Simulation summary

K<sub>2</sub>WF<sub>6</sub> (space group C2/m) was studied in r²SCAN+U, where its largest sphere-integrated spin magnetic moment equals 0.92 μ_B.